Computed values

Calculations on aqueous H2O2 oxidation of the Ge–H bond in the SiGe model cluster Ge(SiH3)(OH)2–H (multistep oxidation in 1 M etchant with 3 extra explicit solvent waters) with PBE0-D3(BJ)/SMD//B3LYP-D4 (remark: this method missed its lab check; ωB97M-V's barriers for Ge and SiGe are far above those from measured etch rates) yield an activation free energy at 25 °C (largest rise from the reactants or any earlier minimum) of 133.5 kJ/mol and a log10(k_Eyring/s⁻¹) per bond at 25 °C with 1 mol/L etchant of -10.6.
Calculations on the bond scission of adsorbed CH2CHCH that gives CH2CCH* and H* on rhodium (100) with RPBE//rev-vdW-DF2 yield an E_TS − E_IS, with the adsorbed reactant as initial state of 0.26 eV.
Calculations on polar orthorhombic (Pca21) ZrO2 with Nd on 6.25% of the cation sites and compensating vacancies on 1.56% of the O sites ((111) film, +2% biaxial strain, one Zr30Nd2O63 SQS, lowest-barrier unconstrained switching path found, 32 f.u.) with LDA (remark: not checked against measurements; the saddle is unconfirmed; its saddle is one of uniform reversal) yield a barrier height for polarization switching of 22.1 meV per formula unit.
Calculations on an O atom (bonded to 3 Ga; 2.48 Å from the defect) at interstitial H (charge -1; as H on metal; nearest metals Ga at 1.6 Å, Ga at 2.0 Å, Ga at 2.9 Å, Ga at 3.0 Å and In at 3.1 Å) in amorphous indium-gallium oxide (1:2 In:Ga) with r2SCAN (remark: not checked against measurements; a learned potential made the glass; usually not the lowest form at this charge; without the cell's charged background, about 0.2 eV higher per unit of positive charge; with the core hole its sign may differ) yield an O 1s binding energy shift in the initial-state approximation, relative to the O mean in the pristine film of 0.19 eV and an initial-state ΔBE(O 1s) vs. the same atom without the defect of -0.07 eV.
Calculations on an O atom (bonded to 2 In and 1 Ga; 3.28 Å from the defect) at an O vacancy holding one H (charge +1; as H on metal; the missing O was bonded to 1 In and 2 Ga; nearest metals Ga at 1.9 Å, In at 2.2 Å, Ga at 2.4 Å, Ga at 2.9 Å and Ga at 3.5 Å) in amorphous indium-gallium oxide (1:1 In:Ga) with r2SCAN (remark: not checked against measurements; a learned potential made the glass; without the cell's charged background, about 0.2 eV higher per unit of positive charge; with the core hole its sign may differ) yield an O 1s binding energy shift in the initial-state approximation, relative to the O mean in the pristine film of -0.27 eV and an initial-state ΔBE(O 1s) vs. the same atom without the defect of 0.14 eV.
With harmonic transition-state theory on RPBE//rev-vdW-DF2, we obtain for the reaction MoCp(CO)2(NO)* + O* → MoCp(CO)(NO)* + CO2* on Mo(111) (remark: an adsorbate's ring lies on the surface, and has nearly left its metal; a much lower path may exist; the path's real top is probably higher; only an estimate, as no saddle converged) a log10 of the site-normalized forward rate constant in s⁻¹ at unit coverages, 200 °C of -16.0, a log10 of the site-normalized forward rate constant in s⁻¹ at unit coverages, 300 °C of -11.0 and a log10 of the site-normalized forward rate constant in s⁻¹ at unit coverages, 400 °C of -7.5.
Calculations on an O atom (bonded to 3 In and 1 Zn; 3.05 Å from the defect) at an O vacancy with one H 3.8 Å away (charge -1; as H on metal; the missing O was bonded to 3 In and 1 Zn; the metals nearest to the vacant site are Zn at 1.8 Å, In at 1.8 Å, In at 2.2 Å, Zn at 2.9 Å and In at 3.2 Å) in amorphous indium-zinc oxide (2:1 In:Zn) with LAK on r2SCAN geometries (remark: such values missed their lab check; a learned potential made the glass; it may ionize in a larger cell; metals trap two of the electrons, and in HSE06 such forms are almost never as stable as charge +1; the sign means little, as η is near 1) yield a C_Q (e²qQ/h) of ¹⁷O of -1.85 MHz.
Calculations on interstitial H near the interface of nitrided SiO2 on Si0.75Ge0.25(110) strained to Si (d = 5.1 Å from interface 2 into a-SiO2, bonding: 1 O (q = +1), 1 Si (q = -1)) with HSE06 (remark: one site in one model; one charge is only metastable; its depth differs with its charge; this method missed its lab check) yield a (0/-1) charge transition level above the VBM of amorphous SiO2 of 3.40 eV and a depth of the (0/-1) defect level below the conduction band edge of amorphous SiO2 of 4.08 eV.
Calculations on ruthenium on the nitrogen site in freestanding monolayer h-BN with rev-vdW-DF2 (remark: depends on the cell's size; a lower bound, as the guest's own compounds aren't counted; not checked against measurements) yield an E_f(q = 0), B-rich, μ_Ru = μ(hcp Ru) of 5.72 eV and an E_f(q = 0), N-rich, μ_Ru = μ(hcp Ru) of 8.27 eV.
With r2SCAN + a Boltzmann size-effect model, we obtain for orthorhombic B4Ta3 (space group Immm) ((001)-oriented single crystal, current in the (001) plane at 90° to [100], completely diffuse boundary scattering at the surfaces) (remark: not checked against measurements; its bulk resistivity comes from a calculation that missed its lab check) a square-wire resistivity at 295 K and 5 nm linewidth of 35.7 μΩ-cm, a square-wire resistivity at 295 K and 10 nm linewidth of 22.6 μΩ-cm and a square-wire resistivity at 295 K and 20 nm linewidth of 16.0 μΩ-cm.
Calculations on Hf(NMe2)4 adsorbed on bare tetragonal SrTiO3(001), TiO2-ended (adsorbed as the whole molecule, 0.83 per square nanometre) with rev-vdW-DF2//r2SCAN+rVV10 (remark: not checked against measurements; partly dissociated, with a bond stretched by over 18%; the real surface's reconstruction is left out; at best metastable, as a reacted form is lower in r2SCAN+rVV10; a bond of the surface opens) yield an adsorption energy, defined as E(adsorbate/surface) − E(surface) − E(free adsorbate) of -3.70 eV.
Calculations on the recoil ejection of HfF from the surface of hydroxylated monoclinic HfO2(-111), with 2.3 terminal OH and 2.3 bridging OH per nm², then modified (OH replaced by F: 3.1 per nm²) (kick along the outward normal to the group HfF as a whole with ligands that it shared with its neighbours, which has 6 Hf-O and 1 F-Hf bonds to the surface and whose Hf lies 2.66 Å below the highest atom, 1.31 nm² cell at 0 K, one trajectory after a recoil of 22.49 eV, the departing fragment being the kicked atoms with any ligands that hung on them, less any that have broken away) with r2SCAN molecular dynamics (remark: may be off, as the trajectory didn't conserve energy well) yield a decelerating force on the departing fragment at 11.8 fs of 6.16 eV/Å, a decelerating force on the departing fragment at 23.8 fs of 6.20 eV/Å, a decelerating force on the departing fragment at 35.8 fs of 5.68 eV/Å, a decelerating force on the departing fragment at 49.3 fs of 4.49 eV/Å, a decelerating force on the departing fragment at 65.8 fs of 2.71 eV/Å and a decelerating force on the departing fragment at 82.3 fs of 3.20 eV/Å.
Calculations on V_Mo near the a-HfO2/1L-MoS2 interface (3.1 Å inside the 1L-MoS2 from interface 2, site with 6 bonds to S) with r2SCAN+rVV10 (remark: one site in one model; not converged with the cell's size; a broken-symmetry spin state; the same calculation in HSE06 missed its lab check) yield a (+4/+3) charge transition level above the VBM of monolayer MoS2 of 0.10 eV and a (+3/+2) charge transition level above the VBM of monolayer MoS2 of 0.32 eV.
With HSE06-D3(BJ)//r2SCAN+rVV10 with a ωB97M-V cluster correction, we obtain for the etch step (*N)2(*NH)SiCl + HF(g) + H2O(g) → (*N)2SiClF···*NH2 + H2O(g) (HF adding across the Si-N back bond (to *NH), with H2O as the proton's relay) on β-Si3N4(0001) with 6.0 NH2 and 6.0 NH per nm² (1.50 nm² cell) (remark: not checked against measurements) a coadsorption energy E_coads of both reactant molecules (negative = bound) of -1.34 eV and a ΔE (separated reactants → adsorbed products) of 0.14 eV.
Calculations on a surface Zn atom (bonded to 3 O, and to O of the adsorbate; 1.4 Å below the adsorbate-free surface's top heavy atom) beside intact adsorbed acetylacetone (enol) on hydroxyl-covered wurtzite-type ZnO(0001) bearing 5.6 bridge-bonded OH groups per square nanometer (adsorbed at a surface density of 0.92 × 10¹⁴ per cm²) with r2SCAN+rVV10 (remark: the slab has an unscreened polarization field; at best metastable, as a reacted form is lower; a bond of the surface opens) yield a shortest Zn–O bond of 1.94 Å, a max. Zn-O bond distance of 1.97 Å and a Zn–O(ads) bond length of 2.08 Å.
Calculations on perovskite BaTiO3 with 2 Nd substituting for Ba and 1 Ba vacancy per 8 formula units (most stable configuration found, fully relaxed (zero stress), space group P4mm, a ≤ b ≤ c in pseudocubic setting, single domain, clamped, 0 K) with LDA (remark: the same calculation in r2SCAN+rVV10 missed its lab check; a very soft mode makes the permittivity uncertain along one axis; the cell is polar, so this may be a frozen ferroelectric's response) yield a mean static dielectric constant ε_0 of 370, an a-axis static dielectric constant of 520, a zero-frequency dielectric constant for E ∥ b of 520 and an ε_c(0) of 73.9.